dissociation of SnH3(NCO)⁺ into SnH3⁺ and NCO in the gas phase | ωB97M-V//ωB97X-D3(BJ) (remark: not checked against measurements) | dissociation energy at 0 K 1.34 eV
gas-phase dissociation SiH2(OSiMe3)⁻ → SiH(OSiMe3)⁻ + H | ωB97M-V//ωB97X-D3(BJ) (remark: not checked against measurements) | dissociation energy at 0 K 3.25 eV
the gas-phase dissociation IrMe⁺ → Ir⁺ + CH3 | ωB97M-V//ωB97X-D3(BJ) (remark: not checked against measurements; a ground state's spin is unsure) | dissociation energy at 0 K 3.41 eV
the gas-phase dissociation La(NH2)⁻ → La + NH2⁻ | ωB97M-V//ωB97X-D3(BJ) (remark: not checked against measurements; an atom's spin-orbit lowering may be too small) | dissociation energy at 0 K 3.76 eV
gas-phase reaction ZnH(CF3)⁻ → Zn(CF3) + H⁻ | ωB97M-V//ωB97X-D3(BJ) (remark: not checked against measurements) | dissociation energy at 0 K 2.91 eV
gas-phase dissociation Pt(CO)2(NCMe)⁺ → Pt(CO)2 + MeCN⁺, NCMe: acetonitrile | ωB97M-V//ωB97X-D3(BJ) (remark: not checked against measurements) | dissociation energy at 0 K 5.13 eV
Br⁺ elimination from SiHFBr2⁺ in vacuum to yield SiHFBr | ωB97M-V//ωB97X-D3(BJ) (remark: not checked against measurements) | dissociation energy at 0 K 5.18 eV
the gas-phase dissociation GeMe(OMe)3⁺ → Ge(OMe)3 + CH3⁺ | ωB97M-V//ωB97X-D3(BJ) (remark: not checked against measurements) | dissociation energy at 0 K 3.96 eV